First-principles data

zinc-blende SiGe (space group F-43m), vacancy of Si, an ordered alloy, charge -1, spin 3/2, about Td symmetry, nucleus: Ge with 4 Si at 2.40 to 2.41 Å, 4.07 Å from the atom with the most spin, mean of 12 alike by DFT-HSE06 (remark: the isotropic part lacks core polarization) → germanium-73 hyperfine tensor eigenvalue closest to zero -2.59 MHz, ⁷³Ge hyperfine principal value A_2 (ordered by magnitude) -2.66 MHz, ⁷³Ge A-tensor eigenvalue of largest magnitude -4.59 MHz
rutile germanium dioxide (space group P4_2/mnm), N_O, charge +2, spin 1/2, about C1 symmetry, nucleus: Ge with 6 O at 1.81 to 1.98 Å, 2.72 Å from the atom with the most spin by DFT-HSE06 (remark: this charge is never the stable one; the isotropic part lacks core polarization) → germanium-73 hyperfine tensor eigenvalue closest to zero -10.7 MHz, ⁷³Ge hyperfine principal value A_2 (ordered by magnitude) -10.8 MHz, ⁷³Ge A-tensor eigenvalue of largest magnitude -13.8 MHz